DFT results

HSE06 hybrid DFT predicts that the (010) surface of TiPbO$_3$ (C2/m) (7.6 Å film) has an ionization energy of 5.8 eV. In experiments on TiPbO3 (P4mm), the ionisation energy is 6.9 eV (valence band maximum relative to vacuum).
r2SCAN meta-GGA predicts that the (100) surface of Ga$_2$IrRuLa (I$\bar{4}$m2) (6.5 Å film) (remark: doubtful: it includes the strain energy of another functional's geometry) has a surface energy of 1.8 J/m2.
r2SCAN meta-GGA gives Cd$_4$S$_3$Te (Cm) (remark: doubtful) a hole mass (harmonic mean over directions) of 0.349 m_e.
PET-OMat-S (machine-learned potential) gives Al$_5$Co$_2$RhRu$_2$ (Pm) a bulk modulus of 185 GPa.
DFT (PBEsol) predicts that a neutral vacant Ni site (Va$_\text{Ni}$) (6-fold site) in Ni$_5$PdSe$_8$ (I$\bar{4}$m2) (28-atom cell) has a density of states within about 0.4 eV of the Fermi level of 0.609 states/eV per atom.
WC gives the (11$\bar{2}$0) surface of Nb$_2$CN (P3m1) (7.7 Å film) (remark: doubtful: it includes the strain energy of another functional's geometry) a surface energy of 3.0 J/m2.
HSE06 hybrid DFT predicts that Al$_5$Rh$_6$Mn (Cmmm) has a density of states within about 0.4 eV of the Fermi level of 0.125 states/eV per atom, a spin polarisation near the Fermi level of 9.81 % and a largest spin moment on one atom of 4.267 μB.
HSEsol gives Si substituting for Ge in ZrGe (Pnma) (1 in 16) a density of states within about 0.4 eV of the Fermi level of 0.233 states/eV per atom.